DFT results

* C$_{10}$H$_{18}$O$_6$ in P2$_1$/c, No. 14: r2SCAN+rVV10 H–O nearest-neighbor distance 0.98 Å, C–H nearest-neighbor distance 1.09 Å, C–O nearest-neighbor distance 1.43 Å
* scheelite-type Mo$_2$TmNaO$_8$ in I$\bar{4}$, No. 82: r²SCAN Mo–O nearest-neighbor distance 1.78 Å, Tm–O nearest-neighbor distance 2.34 Å, Na–O nearest-neighbor distance 2.44 Å
* SnRb$_2$Br$_2$Cl$_4$ in I4/mmm, No. 139: r2SCAN+rVV10 Sn–Cl nearest-neighbor distance 2.45 Å, Sn–Br nearest-neighbor distance 2.60 Å, Rb–Br nearest-neighbor distance 3.61 Å
* Al$_4$PtCo$_3$ in P4/mmm, No. 123: r²SCAN Co–Al nearest-neighbor distance 2.44 Å, Pt–Al nearest-neighbor distance 2.64 Å
* Mn(NH3)2I2 in C2/m: r2SCAN+U+rVV10 N–H nearest-neighbor distance 1.02 Å, Mn–N nearest-neighbor distance 2.17 Å, H–I nearest-neighbor distance 2.89 Å
* Rb2MnSeS2 in C2/m: r2SCAN+rVV10 Mn–S nearest-neighbor distance 2.13 Å, Mn–Se nearest-neighbor distance 2.27 Å, Rb–S nearest-neighbor distance 3.27 Å
* GaCa$_3$P$_3$ in Pnma, No. 62: r²SCAN Ga–P nearest-neighbor distance 2.42 Å, Ca–P nearest-neighbor distance 2.82 Å
* Mo$_3$V$_3$Si$_2$ in Pmm2, No. 25: r²SCAN V–Mo nearest-neighbor distance 2.37 Å, shortest V–V bond length 2.37 Å, shortest Mo–Mo bond length 2.42 Å, V–Si nearest-neighbor distance 2.63 Å
* Nb$_4$BaO$_5$F in P4/mmm, No. 123: r²SCAN Nb–O nearest-neighbor distance 2.11 Å, Nb–F nearest-neighbor distance 2.21 Å, Ba–O nearest-neighbor distance 2.90 Å
* UPrO$_4$ in R$\bar{3}$m, No. 166: r2SCAN+U U–O nearest-neighbor distance 2.13 Å, Pr–O nearest-neighbor distance 2.47 Å
* C$_{10}$H$_8$Br$_2$CdCl$_2$N$_2$ in P2$_1$/c, No. 14: r2SCAN+rVV10 H–C nearest-neighbor distance 1.08 Å, N–C nearest-neighbor distance 1.34 Å, shortest C–C bond length 1.39 Å, C–Cl nearest-neighbor distance 1.73 Å, N–Cd nearest-neighbor distance 2.40 Å, H–Br nearest-neighbor distance 2.69 Å
* V$_3$CrMg$_2$O$_{11}$ in P$\bar{1}$, No. 2: r2SCAN+U V–O nearest-neighbor distance 1.63 Å, Cr–O nearest-neighbor distance 1.90 Å, Mg–O nearest-neighbor distance 2.03 Å
* C13H13AgN4O4S in P-1, #2: r2SCAN+rVV10 N–H nearest-neighbor distance 1.02 Å, C–H nearest-neighbor distance 1.08 Å, C–O nearest-neighbor distance 1.23 Å, O–N nearest-neighbor distance 1.25 Å, C–N nearest-neighbor distance 1.34 Å, shortest C–C bond length 1.38 Å
* In$_3$Tl$_2$NaCl$_6$ in C2/m, No. 12: r2SCAN+rVV10 Na–Cl nearest-neighbor distance 2.70 Å, In–Cl nearest-neighbor distance 2.91 Å, Tl–Cl nearest-neighbor distance 2.99 Å
* In$_3$ScY$_2$Te$_6$ in C2/m, No. 12: r2SCAN+rVV10 Sc–Te nearest-neighbor distance 2.96 Å, Y–Te nearest-neighbor distance 3.07 Å, In–Te nearest-neighbor distance 3.33 Å
* IrRhSrAs$_2$ in I$\bar{4}$m2, No. 119: r²SCAN Ir–As nearest-neighbor distance 2.45 Å, Rh–As nearest-neighbor distance 2.45 Å, Sr–As nearest-neighbor distance 3.31 Å